We ran BLYP on In2MgS4 [P-42m, No. 111] and found that its total (electronic + ionic) dielectric constant is 9.2. When Al2N4ScY [C2/m, No. 12] (+2.4% biaxial strain in the (010) plane, other dimensions held) is calculated with DFT (PBEsol), the total (electronic + ionic) dielectric constant is 42.4. We ran DFT (r2SCAN) on ordered BeTe0.75Se0.25 [Amm2, No. 38] and found that its total (electronic + ionic) dielectric constant is 7.9. We ran DFT (r2SCAN) on INaO6Sr2 [R-3, No. 148] and found that its total (electronic + ionic) dielectric constant is 12.2. When F3FrK2 [P-3m1, No. 164] (+2.4% uniaxial strain along [0001], other dimensions held) is calculated with DFT (r2SCAN), the total (electronic + ionic) dielectric constant is 7.6. When GaO3Sb [R3m, No. 160] is calculated with DFT (PBEsol), the total (electronic + ionic) dielectric constant is 16.5. When KBO2 [I-42d] is calculated with SOGGA, the total (electronic + ionic) dielectric constant is 10.3. We ran r²SCAN+D3(BJ) on CsKAg2O4 [C2] (-1% biaxial strain in the (001) plane) and found that its total (electronic + ionic) dielectric constant is 6.6. When CdZn3Te4 [Pm] (on the lattice of MgZn3Te4) is calculated with DFT (PBEsol) (remark: doubtful), the total (electronic + ionic) dielectric constant is 11.2. When InKSTe [Cc, No. 9] is calculated with DFT (PBEsol), the total (electronic + ionic) dielectric constant is 10.2. We ran DFT (PBEsol) on CaLaZnSbO6 [Cm] and found that its total (electronic + ionic) dielectric constant is 30.7. When Zn2Si2PAs3 [C2] (+1% biaxial strain in the (001) plane) is calculated with DFT (r2SCAN), the total (electronic + ionic) dielectric constant is 12.4. We ran DFT (r2SCAN) on Ga2Y3N5 [R3m] and found that its total (electronic + ionic) dielectric constant is 13.7. We ran r²SCAN+D3(BJ)-ATM on AsF6NaRb2 [Fm-3m, No. 225] and found that its total (electronic + ionic) dielectric constant is 8.6. When LuN3W [P21/m, No. 11] is calculated with DFT (PBEsol) (remark: doubtful), the total (electronic + ionic) dielectric constant is 20.2. We ran SOGGA on INa2O6Sc [R-3, No. 148] and found that its total (electronic + ionic) dielectric constant is 21.4. We ran DFT (PBEsol) on ordered AgBSe0.5Te1.5 [C2, No. 5] (+3% biaxial strain in the (001) plane) (remark: doubtful) and found that its total (electronic + ionic) dielectric constant is 13.0. When trirutile MgO6Ta2 (+1.5% biaxial strain in the (001) plane) is calculated with DFT (PBEsol), the total (electronic + ionic) dielectric constant is 33.8. Measurements on unstrained MgO6Ta2 (P42/mnm) find a static permittivity of 28 (ceramic, 298 K). When MgP2Sn [I-42d, No. 122] is calculated with DFT (r2SCAN), the total (electronic + ionic) dielectric constant is 10.6. When RuTeZr [F-43m, No. 216] is calculated with DFT (LDA) (remark: doubtful), the total (electronic + ionic) dielectric constant is 26.7. When SrAl2O4 [Fd-3m] is calculated with DFT (r2SCAN), the total (electronic + ionic) dielectric constant is 10.9. We ran DFT (r2SCAN) on ordered Ga0.4Al0.6P0.6As0.4 [R3m, No. 160] (-1% biaxial strain in the (0001) plane) and found that its total (electronic + ionic) dielectric constant is 10.6. When CsI6LaLiNa [R3, No. 146] is calculated with DFT (PBEsol), the total (electronic + ionic) dielectric constant is 8.3. When ordered Cd0.4Zn0.6S0.6Se0.4 [Imm2, No. 44] (+1% biaxial strain in the (010) plane) is calculated with DFT (PBEsol) (remark: doubtful), the total (electronic + ionic) dielectric constant is 10.3. We ran DFT (r2SCAN) on beta-Ga2O3 [C2/m, No. 12] (-2.4% biaxial strain in the (100) plane) and found that its total (electronic + ionic) dielectric constant is 10.7. As measured, unstrained Ga2O3 (β, monoclinic, C2/m) has a static permittivity of 10. When SSe2Y2 [Immm, No. 71] is calculated with DFT (PBEsol), the total (electronic + ionic) dielectric constant is 17.0. We ran DFT (PBEsol) on CdK2S3SeSn [Cm, No. 8] and found that its total (electronic + ionic) dielectric constant is 8.7. We ran DFT (PBEsol) on Mg2O3SZn2 [Cm, No. 8] (remark: doubtful) and found that its total (electronic + ionic) dielectric constant is 8.7. We ran DFT (LDA) on MgRbSb [P4/nmm, No. 129] (at 1.5 GPa) (remark: doubtful) and found that its total (electronic + ionic) dielectric constant is 11.4. We ran DFT (r2SCAN) on KHBr2 [R-3m] (on the lattice of KHCl2) and found that its total (electronic + ionic) dielectric constant is 5.2. When BiLiO6Sc2 [R3, No. 146] is calculated with DFT (r2SCAN), the total (electronic + ionic) dielectric constant is 16.1. When MgGe2O5 [Cmcm] is calculated with DFT (r2SCAN), the total (electronic + ionic) dielectric constant is 12.0.